{"formula": "ordered SnS1.25Se0.75", "sg": "R3m", "case": "-1.5% strain applied along the [1-100] axis", "xc": "DFT-PBEsol", "volume [Å³ per atom]": 24.2}
{"formula": "Ni4NbZrSi4", "sg": "Cmmm", "xc": "DFT-PBEsol", "density of states within about 0.2 eV of the Fermi level [states/eV per atom]": 0.601}
{"formula": "BiVS4", "sg": "P-6m2", "xc": "MACE-MPA-0 (machine-learned potential)", "remark": "doubtful: it includes the strain energy of another functional's geometry", "formation energy [eV per atom]": -0.19}
{"formula": "ordered In0.5Ga0.25Al0.25Sb0.25As0.75", "sg": "Cm", "case": "-1.5% strain applied along the [100] axis", "xc": "DFT-PBEsol", "calculated band gap [eV]": 0.00}
{"formula": "ordered HgS0.5Se0.5", "sg": "P3m1", "case": "(0001) in-plane biaxial strain of -2%", "xc": "SevenNet-0 (machine-learned potential)", "lowest optical phonon at the zone centre (negative if imaginary) [cm⁻¹]": 21.13}
{"formula": "YScTaNbO8", "sg": "P2", "xc": "DFT (r2SCAN)", "hole mass (harmonic mean over directions) [m_e]": 2.041}
{"formula": "Be", "sg": "P63/mmc", "case": "(0001) in-plane biaxial strain of -0.8%", "xc": "DFT-PBEsol", "strain normal to the (0001) plane [%]": 0.039}
{"formula": "HfTi2S5Se", "sg": "P3m1", "xc": "DFT-PBE", "remark": "doubtful: it includes the strain energy of another functional's geometry", "formation energy [eV per atom]": -1.40}